First-principles data

Within HSE, CoPtAuAgSn4 (Cm) (on the lattice of CoNiAuAgSn4) is found to have a density of states within about 0.2 eV of the Fermi level of 0.347 states/eV per atom.

rubidium mercury bromide (RbHgBr$_{3}$) (Pm$\bar{3}$m, no. 221) (keeping the CsHgBr$_{3}$ lattice) was studied in optB88-vdW, where its density of states within about 0.2 eV of the Fermi level equals 0.169 states/eV per atom.

CuSnBi (R-3m) (at 1.5 GPa) was studied in HISS (remark: doubtful), where its density of states within about 0.2 eV of the Fermi level equals 0.254 states/eV per atom.

lanthanum osmium selenide (La$_{5}$OsSe$_{4}$) (I4/m, no. 87) was studied in HSE, where its density of states within about 0.2 eV of the Fermi level equals 0.574 states/eV per atom.

Within r²SCAN, intermetallic Ti$_{3}$Nb$_{3}$Au$_{2}$ (R32, no. 155) is found to have a density of states within about 0.2 eV of the Fermi level of 0.619 states/eV per atom.

PdSn6 (P4/mmm) was studied in r²SCAN (remark: doubtful), where its density of states within about 0.2 eV of the Fermi level equals 0.397 states/eV per atom.

Within GGA-PBEsol, FeB4 (Pnnm) (+1% uniaxial strain along [010]) is found to have a density of states within about 0.2 eV of the Fermi level of 0.362 states/eV per atom, an energy relative to the unstrained cell of 1.401 meV/atom and a uniaxial stress, positive in tension of 6.499 GPa.

Within WC, hafnium iron silicide (HfFeSi) (P4/nmm, no. 129) is found to have a density of states within about 0.2 eV of the Fermi level of 0.545 states/eV per atom.

Within HSE, Y4Pt3Ga (Pmm2) (+2% biaxial strain in the (001) plane) is found to have a density of states within about 0.2 eV of the Fermi level of 0.531 states/eV per atom, an energy relative to the unstrained cell of 7.076 meV/atom and a mean in-plane stress, positive in tension of 2.258 GPa.

Within AM05, CoNi5 (P4/mmm) is found to have a density of states within about 0.2 eV of the Fermi level of 1.406 states/eV per atom, a spin polarisation near the Fermi level of -75.84 % and a largest spin moment on one atom of 1.627 μB.

Within rMS-RPBEl, intermetallic Ti$_{2}$Fe$_{3}$Al (P4/mmm, no. 123) ([001] axis strained uniaxially by +1%) is found to have a density of states within about 0.2 eV of the Fermi level of 0.707 states/eV per atom, an energy relative to the unstrained cell of 0.858 meV/atom and a uniaxial stress, positive in tension of 2.912 GPa.

Within HSE, tungsten digermanide (I4/mmm, no. 139) (under biaxial strain of +2.4% in the (001) plane) is found to have a density of states within about 0.2 eV of the Fermi level of 0.085 states/eV per atom, an energy relative to the unstrained cell of 22.94 meV/atom and a mean in-plane stress, positive in tension of 9.835 GPa.

intermetallic FeNi$_{5}$ (Pmmm, no. 47) (applied [001]–[010] shear of +2.25%) was studied in DFT-LDA, where its density of states within about 0.2 eV of the Fermi level equals 1.180 states/eV per atom, its spin polarisation near the Fermi level equals -69.12 % and its largest spin moment on one atom equals 2.633 μB.

Within r²SCAN, intermetallic Pt$_{7}$In$_{3}$ (C2/m, no. 12) ([010] axis strained uniaxially by -0.8%) is found to have a density of states within about 0.2 eV of the Fermi level of 0.512 states/eV per atom, an energy relative to the unstrained cell of 0.360 meV/atom and a uniaxial stress, positive in tension of -0.913 GPa.

intermetallic Sc$_{2}$AuAl (P4/mmm, no. 123) was studied in GGA-PBEsol, where its density of states within about 0.2 eV of the Fermi level equals 0.781 states/eV per atom, its mean Fermi velocity equals 2.964 10⁵ m/s, its elastic constant C11 equals 117.6 GPa, its elastic constant C12 equals 75.37 GPa, its elastic constant C13 equals 96.19 GPa and its elastic constant C33 equals 78.65 GPa.

Sc5Ag4In (P4/mmm) was studied in MS2, where its density of states within about 0.2 eV of the Fermi level equals 0.725 states/eV per atom.

Within r²SCAN+rVV10, Sn$_{4}$HgSeTe$_{4}$ (I4mm, no. 107) is found to have a density of states within about 0.2 eV of the Fermi level of 0.249 states/eV per atom.

Within r²SCAN+SOC, intermetallic Sc$_{5}$PdSn$_{4}$ (P4/mmm, no. 123) is found to have a density of states within about 0.2 eV of the Fermi level of 0.872 states/eV per atom.

cesium potassium rhodium fluoride (CsKRhF$_{6}$) (P3m1, no. 156) (applied [0001]–[1$\bar{1}$00] shear of +3%) was studied in GGA-PBEsol, where its density of states within about 0.2 eV of the Fermi level equals 0.862 states/eV per atom, its spin polarisation near the Fermi level equals -98.75 %, its largest spin moment on one atom equals 0.531 μB, its energy relative to the unstrained cell equals 0.382 meV/atom and its shear stress equals 0.226 GPa.

Pd3Cd (Pm-3m) (on the lattice of Pd3In) was studied in WC, where its density of states within about 0.2 eV of the Fermi level equals 0.963 states/eV per atom.

intermetallic La$_{3}$RuSn (Pm$\bar{3}$m, no. 221) (pressurized to 1 GPa) was studied in LDA (VWN), where its density of states within about 0.2 eV of the Fermi level equals 0.594 states/eV per atom.

Ge$_{2}$TeSe$_{6}$ (C2/m, no. 12) (biaxially strained by +1.6% in the (010) plane, cell otherwise fixed) was studied in HSE, where its density of states within about 0.2 eV of the Fermi level equals 0.057 states/eV per atom.

Within r²SCAN, intermetallic Ti$_{4}$CrPt$_{3}$ (P4/mmm, no. 123) is found to have a density of states within about 0.2 eV of the Fermi level of 0.976 states/eV per atom.

Within HSE, intermetallic Ba$_{2}$Pt$_{3}$CuSn$_{4}$ (P$\bar{4}$m2, no. 115) (pressurized to 1 GPa) is found to have a density of states within about 0.2 eV of the Fermi level of 0.412 states/eV per atom.

Within MS-B86bl, Ir2Al3 (P63/mmc) (at 6 GPa) is found to have a density of states within about 0.2 eV of the Fermi level of 0.349 states/eV per atom.

CdGa$_{2}$SiO$_{6}$ (P$\bar{6}$m2, no. 187) (keeping the ZnGa$_{2}$SiO$_{6}$ lattice) was studied in r²SCAN+D4, where its density of states within about 0.2 eV of the Fermi level equals 0.068 states/eV per atom.

Within GGA-PBEsol, Ta$_{3}$TiC$_{2}$Ge$_{2}$ (P3m1, no. 156) is found to have a density of states within about 0.2 eV of the Fermi level of 0.441 states/eV per atom, a shear modulus (Hill average) of 97.09 GPa, a Young's modulus (Hill average) of 251.9 GPa, an elastic constant C11 of 287.5 GPa, an elastic constant C12 of 148.7 GPa and an elastic constant C13 of 173.5 GPa.

Within GGA-PBEsol, intermetallic Cr$_{3}$Sn (Pm$\bar{3}$n, no. 223) is found to have a density of states within about 0.2 eV of the Fermi level of 0.923 states/eV per atom, a shear modulus (Hill average) of 97.29 GPa, a Young's modulus (Hill average) of 254.1 GPa, an elastic constant C11 of 366.3 GPa, an elastic constant C12 of 144.0 GPa and an elastic constant C44 of 89.00 GPa.

Within HSE, Hf2TlC (P63/mmc) (-1.5% uniaxial strain along [0001]) is found to have a density of states within about 0.2 eV of the Fermi level of 0.171 states/eV per atom.

Within TASK, molybdenum cobalt boride (MoCo$_{3}$B$_{2}$) (P6/mmm, no. 191) is found to have a density of states within about 0.2 eV of the Fermi level of 0.694 states/eV per atom.

intermetallic Fe$_{3}$Co$_{2}$Sn$_{3}$ (R3m, no. 160) (pressurized to 3 GPa) was studied in AM05, where its density of states within about 0.2 eV of the Fermi level equals 0.599 states/eV per atom, its spin polarisation near the Fermi level equals 8.58 % and its largest spin moment on one atom equals 2.755 μB.

intermetallic Y$_{2}$Pd$_{2}$Co (Immm, no. 71) (pressurized to 15 GPa) was studied in r²SCAN, where its density of states within about 0.2 eV of the Fermi level equals 0.782 states/eV per atom.